Simulation summary

According to ωB97X-D3(BJ), the gas-phase protolysis WH2Cp2 + H2O2 → WH(OOH)Cp2 + H2 has a r_W–O (new bond in product 1) of 2.02 Å, a Mayer bond order (MBO) of the newly formed W–O bond in the first product of 0.89, a q_Hirshfeld(W) in product 1 of 0.31 e, a H–H bond distance (new bond, second product) of 0.76 Å and a Mayer BO (new H-H bond, product 2) of 1.00.